DFT results

V_O near the GeO$_{2}$/Ge(001) interface, distance to interface 2 = 4.9 Å, in a-GeO$_{2}$, Ge coordination number 2 by HISS (remark: one site in one model; a metastable level in HSE06; not converged with the cell's size; the same calculation in HSE06 missed its lab check) → +1/0 trap level above the germanium valence band edge 0.22 eV
Ge dangling bond (backed by two Ge and one O) with P in place of the Ge near the interface of HfO2 on Ge(001), d = 0.3 Å into Ge, interface 2: lower Ge(001)/HfO$_{2}$ by HSE06 (remark: one site in one model; a metastable level; includes a wider rearrangement of the stack; this method missed its lab check) → -1/-2 trap level above the germanium valence band edge 0.41 eV
V_O near the Al$_{2}$O$_{3}$/Ge(001) interface, amorphous Al$_{2}$O$_{3}$ side, 1.4 Å from Ge/Al$_{2}$O$_{3}$ interface 1 at the upper Ge(001) face, site with 1 Al and 1 Ge as bonded neighbors by TASK (remark: one site in one model; one charge is only metastable; includes a wider rearrangement of the stack; the carrier is trapped on other atoms nearby; the same calculation in HSE06 missed its lab check) → +1/0 trap level above the germanium valence band edge -1.12 eV
Ge dangling bond back-bonded to two Ge and one O near the SiO$_{2}$/Ge(001) interface, 0.6 Å on the germanium side of interface no. 1 by HISS (remark: one site in one model; the same calculation in HSE06 failed its lab check on Si and SiC) → +1/-1 trap level above the germanium valence band edge 0.29 eV